Simulation summary

crystal; symmetry; system; theory; calculated energy gap [eV]
GeSeSnTe(11-20); R3m; d_slab = 8.3 Å; HSE06; 0.99
Co2CrSi(110); Fm-3m; d_slab = 3.9 Å; PBEsol; 0.00